Calculated properties

Task: estimate the GGA-PBE result for the (100) surface of ScTaO4 (Cmmm) (13.4 Å film).
Answer: E_vac − E_VBM 6.73 eV

Task: estimate the GGA-PBEsol result for the neutral nitrogen vacancy (V_N) (next to 2 Ti and 4 Zr) in Ti₃Zr₂N₅ (C2/m, #12) (relative to the pure elements, supercell of 30 atoms).
Answer: formation energy E_f 3.20 eV

Task: estimate the GGA-PBE result for the (0001) surface of ilmenite-type TiCoO₃ (film thickness 9.3 Å).
Answer: surface energy γ 0.72 J m-2

Task: estimate the r²SCAN result for AlGa₂BN₂P₂ (Pm, #6).
Answer: theoretical electronic band gap 0.31 eV

Q: What does GGA-PBE give for a freestanding sheet of Bi₂OSe₂?
A: The EA is 4.28 eV.

Q: What does LDA give for the (110) surface of InMnNi₂ (Fm-3m, #225) (film thickness 8.6 Å)?
A: The electron work function is 4.54 eV.

Q: What does GGA-PBE give for Al₂Ga₅InAs₈ (Pm, #6) (remark: doubtful: it includes the strain energy of another functional's geometry)?
A: The mixing energy relative to Ga₃AlAs₄ and In₃AlAs₄ in the Pm structure is 6.375 meV per atom.

Q: What does LDA give for the (311) surface of Al₂Pd (Fm-3m, #225) (film thickness 8.9 Å)?
A: The near-Fermi-level density of states (DOS, window half-width ≈ 0.2 eV) is 0.487 states/eV per atom.

In the lab, Si (Fd-3m) shows a work function of 4.85 eV (single crystal, (001) face, 2x1 reconstructed clean surface).
Q: What does r²SCAN give for the (001) surface of β-tin Si (I4₁/amd, #141) (film thickness 4.0 Å)?
A: The electron work function is 4.07 eV.

Q: What does GGA-PBE give for a neutral W-on-Si antisite (next to 2 Nb, 5 Si and 3 W) in WNbSi4 (C2/m) (36-atom cell)?
A: The average outward breathing displacement of the defect's nearest neighbours is 0.031 Å and the maximum displacement of a host atom from its unrelaxed position is 0.115 Å.

Task: estimate the r²SCAN+rVV10 result for MgSiAsP (I2₁2₁2₁, #24).
Answer: electron effective mass m* 0.34 m₀

Task: estimate the HSE06@PBE result for TaYBr₈ (P2, #3).
Answer: theoretical electronic band gap 2.73 eV

Q: What does GGA-PBEsol give for AgAlSeTe (I212121)?
A: The theoretical largest energy gap near the Fermi level is 0.959 eV and the theoretical electronic gap between occupied and empty levels is 0.959 eV.

Q: What does MACE-MPA-0 (machine-learned potential) give for the (001) surface of MoW₂Si₆ (C2/m, #12) (film thickness 13.4 Å)?
A: The surface energy γ is 2.61 J m-2.

Task: estimate the PBE+D4 result for an iodine substitutional (I_Te) in trigonal Te (P3₂21, #154) (1 of 27 replaced).
Answer: theoretical electronic gap between occupied and empty levels 0.000 eV

Q: What does MS2 give for the neutral nitrogen vacancy (V_N) in willemite-II Si₃N₄ (I-43d, #220) (28-atom cell, Si-rich growth conditions) (remark: doubtful: it includes the strain energy of another functional's geometry)?
A: The formation energy E_f is 3.79 eV.

Task: estimate the rVV10 result for a neutral Si vacancy (site 10 of 11) in GeSi11 (P3m1) (36-atom cell).
Answer: theoretical electronic gap between occupied and empty levels 0.000 eV

Q: What does GGA-PBEsol give for Sn₃Ge₂Pb (Imm2, #44)?
A: The theoretical electronic band gap is 0.00 eV.

Task: estimate the SevenNet-l3i5 (machine-learned potential) result for the (11-20) surface of NiCo₂Si₆ (P-3m1, #164) (film thickness 7.5 Å).
Answer: surface energy γ 1.49 J m-2

Q: What does LDA give for the neutral sulfur vacancy (V_S) in ZrS₂ (P-3m1, #164) ((0001)-oriented, in-plane biaxial strain of -4.5%, supercell size 27 atoms)?
A: The net μ_spin per cell is 0.002 μ_B and the largest atomic spin magnetic moment is 0.000 μ_B.

Task: estimate the LAK result for an oxygen atom occupying a nitrogen lattice site (O_N) in GaInNAs (P3m1, #156) (+2.4% biaxial strain in the (0001) plane (indexed on the ordered cell), 1 in 9).
Answer: near-Fermi-level density of states (DOS, window half-width ≈ 0.4 eV) 0.261 states/eV per atom

Q: What does GGA-PBEsol give for the (11-20) surface of HgMgSeTe (R3m, #160) (film thickness 11.1 Å)?
A: The ⟨dNN⟩ is 2.654 Å, the vertical distance between the film's topmost and bottommost nuclei is 9.876 Å and the minimum atomic pair distance r_min is 2.525 Å.

Task: estimate the GGA-PBEsol result for the (010) surface of PdNi3 (P21/m) (7.2 Å film).
Answer: electron work function 5.04 eV

Task: estimate the GGA-PBEsol result for a neutral Ti vacancy (site 3 of 3) in NbTi3Si4 (Pmmm) (under -1.2% of biaxial strain in the (001) plane (on the ordered crystal's own axes), 32-atom cell).
Answer: near-Fermi-level density of states (DOS, window half-width ≈ 0.4 eV) 0.597 states/eV per atom